First-principles data

| Compound | Case | Method | Remark | Result |
|---|---|---|---|---|
| C_O + H near the interface of amorphous SiO2 on amorphous InGaZnO4 | a-InGaZnO4 side of interface 1, d = 1.7 Å | HSE06 | one site in one model; the passivant doesn't stay bonded at the defect; this method missed its lab check | isotropic O-17 hyperfine coupling of the atom with the most spin (charge state +4) -26.4 MHz |
| interstitial O near the a-HfO2/a-Al2O3 interface | d = 0.9 Å from interface 2 into a-Al2O3, bonding: 2 O (q = +2), 2 Al + 2 Hf (q = -2) | HSE06 | one site in one model; the defect moves or rebonds away from this site; this method missed its lab check | isotropic O-17 hyperfine coupling of the atom with the most spin (charge state -1) -74.9 MHz |
| interstitial O near the a-Al2O3/a-In3GaZn2O8 interface | 2.6 Å into amorphous In3GaZn2O8 from interface 2, bonded to 1 O + 1 Zn at charge +1 and to 1 Ga + 1 In + 1 Zn at charge -2 | HSE06 | one site in one model; its depth differs with its charge; this method missed its lab check | isotropic O-17 hyperfine coupling of the atom with the most spin (charge state -1) -42.2 MHz |
| interstitial O near the a-HfO2/a-SiO2 interface | distance to interface 1 = 5.3 Å, in a-HfO2, CN(O) = 2 at q = +2, CN(Hf) = 3 at q = -2 | HSE06 | one site in one model; this method missed its lab check | isotropic O-17 hyperfine coupling of the atom with the most spin (charge state +1) -56.1 MHz |